Mo at the Σ3 (112)[1-10] symmetric tilt grain boundary in fcc Ir, substituting for Ir, 2.76 solute atoms per nm² by r2SCAN + Landauer transport (remark: this method missed its lab check on pure metals' clean boundaries; the solute hardly binds there; the solute's site lies off the boundary plane; may not be converged) → solute-induced increase in specific grain boundary resistance 0.071 fΩ m², Sharvin-corrected specific resistance 0.646 fΩ m², mean reflection coefficient for electrons 56.4 %, specific Landauer conductance (per unit area) 0.8729 ×10¹⁵ S/m²
Mg at the Σ3 (112)[1-10] symmetric tilt grain boundary (coherent twin) in bcc W, substituting for W, 2.71 solute atoms per nm² by PBEsol + spin-orbit coupling + Landauer transport (remark: the same calculation in r2SCAN missed its lab check on pure metals' clean boundaries; the functionals differ widely on the added resistance; may not be converged) → solute-induced increase in specific grain boundary resistance 0.37 fΩ m², Sharvin-corrected specific resistance 1.56 fΩ m², mean reflection coefficient for electrons 54.9 %, specific Landauer conductance (per unit area) 0.3523 ×10¹⁵ S/m²